Calculated properties

crystal  symmetry  theory  remark  result  measured
Ba11Ir4O24  I41/a, No. 88  r2SCAN  the magnetic order is undecided  largest atomic magnetic moment 1.11 μB; saturation magnetization 0.00 T; lowest energy among non-FM spin configurations, referenced to FM -11 meV per magnetic atom  -
Y7PuB16  P6/mmm, No. 191  r2SCAN  -  largest atomic magnetic moment 4.32 μB; saturation magnetization 0.00 T; absolute value of the spin polarization at EF 0.00 %; lowest energy among non-FM spin configurations, referenced to FM -5 meV per magnetic atom  -
Zr6Fe9Al2Si  P63/mcm, No. 193  r2SCAN  -  largest atomic magnetic moment 2.32 μB; saturation magnetization 0.00 T; absolute value of the spin polarization at EF 0.00 %; lowest energy among non-FM spin configurations, referenced to FM -4 meV per magnetic atom  -
Ru2Ta3O10  P21/c  r2SCAN  the magnetic order is undecided  largest atomic magnetic moment 0.31 μB; saturation magnetization 0.07 T; absolute value of the spin polarization at EF 100 %; lowest energy among non-FM spin configurations, referenced to FM -1 meV per magnetic atom  -
LaCo2Ge2  I4/mmm, No. 139  r2SCAN  -  largest atomic magnetic moment 1.15 μB; saturation magnetization 0.00 T; absolute value of the spin polarization at EF 0.00 %; lowest energy among non-FM spin configurations, referenced to FM -25 meV per magnetic atom  -
CsMo3As3  P63/m  r2SCAN  the magnetic order is undecided  largest atomic magnetic moment 0.11 μB; saturation magnetization 0.04 T; absolute value of the spin polarization at EF 21 %; lowest energy among non-FM spin configurations, referenced to FM 2 meV per magnetic atom  -
KCu2O2  I41/amd, No. 141  r2SCAN  -  largest atomic magnetic moment 0.30 μB; saturation magnetization 0.14 T; absolute value of the spin polarization at EF 100 %; lowest energy among non-FM spin configurations, referenced to FM 9 meV per magnetic atom  -
Co3Ru  P63/mmc, No. 194  r2SCAN  -  largest atomic magnetic moment 1.94 μB; saturation magnetization 1.63 T; absolute value of the spin polarization at EF 32 %; lowest energy among non-FM spin configurations, referenced to FM 19.3 meV per magnetic atom  -
Fe15Co12Cu2Ga3  P4/mmm  r2SCAN  -  largest atomic magnetic moment 3.07 μB; saturation magnetization 1.95 T; absolute value of the spin polarization at EF 4 %; lowest energy among non-FM spin configurations, referenced to FM 9 meV per magnetic atom  -
BeGa23Nb5PO48  P1, No. 1  r2SCAN  the magnetic order is undecided  largest atomic magnetic moment 0.20 μB; saturation magnetization 0.01 T; lowest energy among non-FM spin configurations, referenced to FM 0.0 meV per magnetic atom  -
CoNi3Pt2  C2/m, No. 12  r2SCAN  -  largest atomic magnetic moment 2.07 μB; saturation magnetization 0.78 T; absolute value of the spin polarization at EF 64 %; lowest energy among non-FM spin configurations, referenced to FM 31 meV per magnetic atom  -
cobalt(III) oxide (Co2O3)  I-4m2, No. 119  r2SCAN+U+rVV10  -  largest atomic magnetic moment 2.68 μB; saturation magnetization 0.00 T; lowest energy among non-FM spin configurations, referenced to FM -299 meV per magnetic atom  -
CuRu2O6  Immm  r2SCAN+U  -  largest atomic magnetic moment 1.11 μB; saturation magnetization 0.00 T  -
Ge2NbN4  P63/mmc, No. 194  r2SCAN  the magnetic order is undecided  largest atomic magnetic moment 0.38 μB; saturation magnetization 0.13 T; absolute value of the spin polarization at EF 68 %; lowest energy among non-FM spin configurations, referenced to FM 0.6 meV per magnetic atom  -
orthorhombic ferric molybdate  -  r2SCANh  -  largest atomic magnetic moment 4.01 μB; saturation magnetization 0.00 T  Fe2Mo3O12 (monoclinic, P21/c): ordered moment 4.34 μB (for Fe, 2 K, average over the Fe sites, powder neutron diffraction)
copper metaborate (CuB2O4)  Pccn, No. 56  r2SCAN  -  largest atomic magnetic moment 0.69 μB; saturation magnetization 0.00 T; lowest energy among non-FM spin configurations, referenced to FM -21 meV per magnetic atom  -
Gd15BiO24  R3, No. 146  r2SCAN  the magnetic order is undecided  largest atomic magnetic moment 6.87 μB; saturation magnetization 0.13 T; lowest energy among non-FM spin configurations, referenced to FM -4 meV per magnetic atom  -
iron aluminate (FeAl2O4)  I41/amd, No. 141  r2SCAN+U  -  largest atomic magnetic moment 3.32 μB; saturation magnetization 0.00 T; lowest energy among non-FM spin configurations, referenced to FM -15 meV per magnetic atom  -
BiMnSbS4  P21, No. 4  r2SCAN+rVV10  -  largest atomic magnetic moment 4.28 μB; saturation magnetization 0.00 T; lowest energy among non-FM spin configurations, referenced to FM -16.2 meV per magnetic atom  -
Ni2RhO4  Imma, No. 74  r2SCAN  -  largest atomic magnetic moment 1.65 μB; saturation magnetization 0.16 T; absolute value of the spin polarization at EF 100 %; lowest energy among non-FM spin configurations, referenced to FM -148 meV per magnetic atom  -
Na7EuBe8SiO4(AsO4)7  I-4, No. 82  r2SCAN  the magnetic order is undecided  largest atomic magnetic moment 6.74 μB  -
Gd3InO6  R-3  r2SCAN  -  largest atomic magnetic moment 6.85 μB; saturation magnetization 0.00 T; lowest energy among non-FM spin configurations, referenced to FM -4 meV per magnetic atom  -
GdAg8Ga7O8S8  P1  r2SCAN  the magnetic order is undecided  largest atomic magnetic moment 6.83 μB; saturation magnetization 0.14 T; lowest energy among non-FM spin configurations, referenced to FM 0.0 meV per magnetic atom  -
BiFeO4  I41md, No. 109  r2SCAN+U  -  largest atomic magnetic moment 3.99 μB; saturation magnetization 0.00 T; lowest energy among non-FM spin configurations, referenced to FM -104 meV per magnetic atom  -
LiCuNi2V2O8  C2/m, No. 12  r2SCAN+rVV10  -  largest atomic magnetic moment 1.63 μB; saturation magnetization 0.00 T; lowest energy among non-FM spin configurations, referenced to FM -7 meV per magnetic atom  -
Cr11Fe2Al  P4/mmm, No. 123  r2SCAN  the magnetic order is undecided  largest atomic magnetic moment 2.53 μB; saturation magnetization 0.14 T; absolute value of the spin polarization at EF 64 %  -
FeCoAl2  P4/mmm, No. 123  r2SCAN  -  largest atomic magnetic moment 1.73 μB; saturation magnetization 0.21 T; absolute value of the spin polarization at EF 56 %  -
Ta48MnSi15  P1, No. 1  r2SCAN  the magnetic order is undecided  largest atomic magnetic moment 2.61 μB; saturation magnetization 0.02 T; absolute value of the spin polarization at EF 3 %; lowest energy among non-FM spin configurations, referenced to FM 0.0 meV per magnetic atom  -
Mn2Fe6AuN9  R-3m, No. 166  r2SCAN  -  largest atomic magnetic moment 3.08 μB; saturation magnetization 0.00 T; absolute value of the spin polarization at EF 0.00 %  -
SrRh3O6  C2/m, No. 12  r2SCAN  the magnetic order is undecided  largest atomic magnetic moment 0.18 μB; saturation magnetization 0.08 T; absolute value of the spin polarization at EF 68 %; lowest energy among non-FM spin configurations, referenced to FM 0.0 meV per magnetic atom  -
Zr4Ti2TaMoSe16  C2/m, No. 12  r2SCAN+rVV10  the magnetic order is undecided  largest atomic magnetic moment 1.80 μB; saturation magnetization 0.06 T; lowest energy among non-FM spin configurations, referenced to FM -11 meV per magnetic atom  -
α-manganese telluride  -  r2SCAN  -  largest atomic magnetic moment 4.38 μB; saturation magnetization 0.00 T; lowest energy among non-FM spin configurations, referenced to FM -151 meV per magnetic atom  ordered moment 5 μB (NiAs type, for Mn)